DFT results

Task: estimate the r²SCAN+D3(BJ) result for a neutral Ag interstitial in Ag3VSe4 (P-43m) (32-atom cell).
Answer: net spin moment of the cell 1 μB and largest spin moment on one atom 0.489 μB

Task: estimate the HSE06 result for sulfur-site germanium in hexagonal β-CCuNS (1/8 substitution) (remark: doubtful).
Answer: net spin moment of the cell 0.500 μB and largest spin moment on one atom 0.137 μB